Computed values

* Sc8Ge3BiTe4 (space group R-3m), neutral Te vacancy (site 2 of 2), 32-atom cell, from the pure elements: GGA-PBEsol ΔEf 3.7 eV
* Na2ThF6 (space group P321), neutral H interstitial, 27-atom cell, from the pure elements: r2SCAN meta-GGA ΔEf 3.7 eV
* Y2ZnAl intermetallic (space group Amm2, orthorhombic), neutral Y interstitial, 24-atom supercell, elemental reference states: GGA-PBEsol ΔEf 1.8 eV
* ordered In0.5Al0.5N (space group P3m1, trigonal), neutral Al antisite on the In site, 36-atom supercell, elemental reference states: r²SCAN+D3(BJ) (remark: doubtful: it includes the strain energy of another functional's geometry) ΔEf -3.3 eV
* Mo5RuIrAl (space group Pmm2), neutral Ir vacancy, 32-atom cell, from the pure elements: rev-vdW-DF2 (remark: doubtful: it includes the strain energy of another functional's geometry) ΔEf 3.7 eV
* V12AuGa3 intermetallic (space group Pmmm, orthorhombic), neutral Ga vacancy (site 2 of 2), 32-atom supercell, elemental reference states: AM05 (remark: doubtful: it includes the strain energy of another functional's geometry) ΔEf 4.3 eV
* magnesium aluminum selenide MgAl2Se4 (space group I-4, tetragonal), neutral Al interstitial, 35-atom supercell, elemental reference states: DFT-LDA (remark: doubtful: it includes the strain energy of another functional's geometry) ΔEf 2.8 eV
* NbRu3Si2 (space group P4/mmm), neutral Nb-on-Ru antisite (13-fold site), 24-atom cell, from the pure elements: r2SCAN meta-GGA ΔEf 1.5 eV
* CaYPd6 intermetallic (space group P-6m2, hexagonal), neutral Pd vacancy (site 2 of 2), 24-atom supercell, elemental reference states: r²SCAN+SOC ΔEf 1.1 eV
* LaRhSn5 intermetallic (space group P4/mmm, tetragonal), neutral Sn vacancy (12-fold site), 28-atom supercell, elemental reference states: optB88-vdW (remark: doubtful: it includes the strain energy of another functional's geometry) ΔEf -0.2 eV
* PdGeS (space group Pca21, orthorhombic), neutral S vacancy, 24-atom supercell, elemental reference states: GGA-PBEsol ΔEf 2.4 eV
* Rh3CuAl4 intermetallic (space group Pmmm, orthorhombic), neutral Al antisite on the Rh site (site 1 of 2), 32-atom supercell, elemental reference states: vdW-DF-C09 (remark: doubtful: it includes the strain energy of another functional's geometry) ΔEf 2.4 eV
* Sr2IrAuIn4 intermetallic (space group Amm2, orthorhombic), neutral Ir vacancy, 32-atom supercell, elemental reference states: HSE06 hybrid DFT (remark: doubtful: it includes the strain energy of another functional's geometry) ΔEf 1.1 eV
* Ag3PO4 (space group R3c), neutral Ag vacancy, 32-atom cell, from the pure elements: HSE06 hybrid DFT (remark: doubtful: it includes the strain energy of another functional's geometry) ΔEf 1.3 eV
* ZrRuAl (space group P31m), neutral Zr vacancy, 27-atom cell, from the pure elements: r2SCAN meta-GGA ΔEf 3.8 eV
* cesium barium iodide Cs2BaI4 (space group C2/m, monoclinic), neutral Ba vacancy, 28-atom supercell, elemental reference states: GGA-PBEsol ΔEf 6.4 eV